Within r²SCAN, ZnO (hexagonal, P63mc) with 6.25% Br occupancy on the O site (2.6×10²¹ cm⁻³) (periodic array of neutral dopants, at the undoped r2SCAN lattice, no spin-orbit coupling) (remark: the same calculation in HSE06 missed its lab check) is found to have an optical effective mass along c (undoped host with as many electrons in rigid bands) of 0.570 m_e and an optical effective mass perpendicular to c (undoped host with as many electrons in rigid bands) of 0.592 m_e. AsH3 adsorbed on chlorine-passivated Si₀.₅Ge₀.₅(100)-(2×1) surface with a single Cl on every dimer atom (1.22 nm² cell) was studied in r²SCAN+rVV10 (remark: not checked against measurements; one random arrangement of the alloy), where its molecular adsorption energy (negative if bound) equals -0.16 eV. The reaction O-H* + HfCp2Cl2 → O-Hf(C5H5)Cl2* + CpH (HfCp2Cl2 = dichlorobis(cyclopentadienyl)hafnium) at a full inhibitor layer of (dimethylamino)trimethylsilane (bound by SiMe3(NMe2) + H* → SiC3H9* + C2H7N; 2.8 per nm²) on non-crystalline SiO₂ with 4.1 surface OH groups per square nanometer (1.45 nm² cell, gas at 10 Pa) was studied in transition-state theory on optB88-vdW//r²SCAN+rVV10 (remark: not checked against measurements; a higher saddle may lie on the way; a spectator ligand has slipped on or left its metal; one patch of a glass that a learned potential made; the slab has a lower form; with estimated vibrations), where its log10 of the net rate per site in s⁻¹, ignoring competing reactions (150 °C) equals -38.4, its log10 of the net rate per site in s⁻¹, ignoring competing reactions (250 °C) equals -31.7 and its log10 of the net rate per site in s⁻¹, ignoring competing reactions (350 °C) equals -27.1. Within ωB97X-D3(BJ), gaseous RuEt⁻ (triplet, anion of: ethylruthenium) is found to have a Ru-C distance (center to ligand) of 2.034 Å. Within r²SCAN on r²SCAN+rVV10 geometries, 2H-WS2 (P63/mmc) with Nb on 3.12% of the W sites (5.7×10²⁰ cm⁻³) (bulk layered crystal, periodic array of neutral dopants, at the undoped r2SCAN+rVV10 lattice, no spin-orbit coupling) (remark: the same calculation in HSE06 missed its lab check) is found to have an optical effective mass of the holes of 0.781 m_e and a unscreened plasma energy of 1.01 eV. Within LDA, HfO₂, tetragonal, S.G. P42/nmc (clamped to the polar phase's (111) plane at +1% biaxial strain, in its own lowest orientation) (remark: the same calculation in r2SCAN+rVV10 missed its lab check) is found to have an energy relative to the polar Pca21 film of 67.2 meV per formula unit. Within LAK on r²SCAN geometries, an O atom (bonded to 4 In; to 3 In without the defect; 3.53 Å from the defect) at interstitial H (charge -1; as a hydroxyl; nearest metals In at 2.8 Å, In at 2.8 Å, In at 2.9 Å, In at 3.0 Å and In at 3.1 Å) in amorphous In-Ga-Zn-O (In:Ga:Zn = 2:1:1) (remark: such values missed their lab check; a learned potential made the glass; it may ionize in a larger cell; metals trap two of the electrons, and in HSE06 such forms are almost never as stable as charge +1; includes a lasting rearrangement of the glass) is found to have a quadrupole coupling C_Q of ¹⁷O of 2.37 MHz. sphalerite-type GaN with Zn and Nb occupying 25% and 12.5% of the cation sublattice, respectively (stress-free, one quasi-random Ga30Zn12Nb6N48 cell) was studied in HSE06 on r²SCAN+rVV10 geometries (remark: not checked against measurements), where its highest filled level relative to the wurtzite phase's (aligned at the anions) equals -0.21 eV and its lowest empty level relative to the wurtzite phase's (aligned at the anions) equals -0.20 eV.